r2SCAN+rVV10 run on C10H14ClN5O4 in P2_1/m finished: hole mass (at 9° from the normal to the bc plane) = 9.0 m_e, hole mass (at 9° from c) = 18 m_e
r2SCAN+U run on CoAl4B2O10 in P21/c finished: hole mass (along b) = 7.8 m_e, hole mass (at 9° from the normal to the bc plane) = 8.8 m_e, hole mass (at 9° from c) = 13 m_e
r2SCAN+U run on cavoite (V3CaO7) finished: hole mass (along c) = 4.3 m_e, hole mass (along b) = 23 m_e
r2SCAN+rVV10 run on NpBiLi2Te4 in P2/m finished: hole mass (at 19° from the normal to the bc plane) = 1.1 m_e, hole mass (at 19° from c) = 5.0 m_e, hole mass (along b) = 5.9 m_e
r2SCAN+rVV10 run on UI2F in R3m finished: hole mass (in the ab plane) = 5.1 m_e, hole mass (along c) = 25 m_e
r2SCAN+rVV10 run on SnZrS4 in C2/m finished: hole mass (at 11° from the normal to the bc plane) = 0.35 m_e, hole mass (along b) = 2.5 m_e, hole mass (at 11° from c) = 4.6 m_e
DFT-r2SCAN run on Ba3BO3As in P6_3/mmc finished: hole mass (in the ab plane) = 4.7 m_e, hole mass (along c) = 0.29 m_e
DFT-r2SCAN run on Ba5Bi2O9(O2) in C2 finished: hole mass (along b) = 3.4 m_e, hole mass (along a) = 4.4 m_e
r2SCAN+U+rVV10 run on CoLiNaCl4 in C2 finished: hole mass (at 16° from c) = 2.5 m_e, hole mass (at 16° from the normal to the bc plane) = 3.9 m_e, hole mass (along b) = 4.9 m_e
DFT-r2SCAN run on CuY2B4O10 in P2_1/c finished: hole mass (along a) = 27 m_e, hole mass (along b) = 34 m_e
DFT-r2SCAN run on GaMg2SbO6 in R3 finished: hole mass (in the ab plane) = 3.8 m_e, hole mass (along c) = 3.0 m_e
r2SCAN+U run on KMnS2O8 in C2/m finished: hole mass (along a) = 3.2 m_e, hole mass (along b) = 8.2 m_e